Computed values

PBE run on tetragonal Sr2TiNbO6 (P4/mmm), -0.8% uniaxial strain along [100] finished: unit-cell parameter c = 8.021 angstrom, density = 5.346 g cm⁻³, mean nearest-neighbour (NN) spacing = 2.143 angstrom, distance from titanium to the closest atom in its first coordination shell = 1.988 angstrom, longest Ti–X distance (X = first-shell neighbor) = 2.007 angstrom, average transverse strain = 0.176 %
r2SCAN run on hexagonal MgCd2S3 (P63mc), +2% biaxial strain in the (10-10) plane finished: unit-cell parameter c = 20.44 angstrom, density = 3.833 g cm⁻³, mean nearest-neighbour (NN) spacing = 2.510 angstrom, distance from sulfur to the closest atom in its first coordination shell = 2.471 angstrom, longest S–X distance (X = first-shell neighbor) = 2.572 angstrom, strain component in the direction normal to (10-10) = -2.190 %
PBE run on HfZrGe2O8 (I-4), +1% uniaxial strain along [110] finished: unit-cell parameter c = 10.62 angstrom, density = 7.032 g cm⁻³, mean nearest-neighbour (NN) spacing = 1.854 angstrom, distance from zirconium to the closest atom in its first coordination shell = 2.146 angstrom, longest Zr–X distance (X = first-shell neighbor) = 2.291 angstrom, average transverse strain = -0.334 %
PBE run on SrPbTi2O6 (I4mm) (remark: doubtful) finished: unit-cell parameter c = 8.394 angstrom, mean Pb-site bond distance (CN = 12) = 2.859 angstrom